zirconium(IV) telluride [R3̄m]
functional: r2SCAN+D3(BJ)
volume: 32 Å³/atom

Zr₂PtS₆ [P3̄1m]
functional: r2SCAN+D3(BJ)
median energy of the optical transitions: 3.659 eV

In₂Al₃P₄Sb [Cm]
functional: HSE06
remark: doubtful: it includes the strain energy of another functional's geometry
energy of formation: -0.5 eV/atom

WCo₂ [C2/m], cell parameters taken from TaCo₂
functional: r2SCAN
remark: doubtful: it relaxed to a cell whose proportions differ from the given one's by over 8%
density of states within about 0.2 eV of the Fermi level: 0.681 states/eV per atom
spin polarisation near the Fermi level: 28.40 %
largest spin moment on one atom: 1.662 μB

KSiN₅O₂ [P2₁/c]
functional: HSE06
calculated smallest direct gap: 2.696 eV

Cs₂Zn₃Cd₅P₂As₄ [Fmm2]
functional: TM
calculated smallest direct gap: 0.365 eV

Ti₂FePtCo₂Al₂ [P4̄m2]
functional: SevenNet-l3i5 (machine-learned potential)
lowest optical phonon at the zone centre (negative if imaginary): 79.13 cm⁻¹

FeSn [P6/mmm]
functional: PBEsol
remark: doubtful
magnetocrystalline anisotropy (positive for an easy axis): -0.008 meV/atom
magnetocrystalline anisotropy per volume (positive for an easy axis): -0.075 MJ/m³